Task: estimate the PBEsol result for a neutral lithium interstitial defect in Al3N2As (P3m1, #156) (36-atom cell).
Answer: DOS within ~0.4 eV of E_F 0.097 states/eV per atom

Q: What does PBEsol give for Ba2AuCuAs2(11-20) surface (P-6m2, #187) (11.0 Å film)?
A: The ionisation energy is 3.40 eV.

Task: estimate the HSE06@PBE result for Al2GaB3N6 (P31m, #157).
Answer: calculated VBM–CBM gap 5.35 eV

Task: estimate the r²SCAN result for LaRh2PtB (P4/mmm).
Answer: lattice parameter a 4.319 Å and length of lattice vector c 4.254 Å

Q: What does AM05 give for a rhodium dopant on a tungsten site in tetragonal tungsten trioxide (P4/ncc, #130) (1 in 8) (remark: doubtful: the moment doesn't fit the electron count, so bands are partly filled on this k-mesh)?
A: The total spin moment m_s of the cell is 2.777 μ_B and the largest single-site spin moment (m_max) is 1.025 μ_B.

Q: What does LDA give for Si substituting for Al (site 2 of 3) in Ga2Al3N2P3 (P1) (1 in 9) (remark: doubtful: it includes the strain energy of another functional's geometry)?
A: The substitution energy E_sub is 1.01 eV.

Task: estimate the WC result for a neutral silicon-on-carbon antisite (site 2 of 8) in TaSi7C8 (Cm, #8) (32-atom cell, from the pure elements) (remark: doubtful: it includes the strain energy of another functional's geometry).
Answer: E_form 3.90 eV

Q: What does HISS give for Mg2Zn3SSe4(11-20) surface (R3m, #160) (6.0 Å film)?
A: The calculated VBM–CBM gap is 3.71 eV.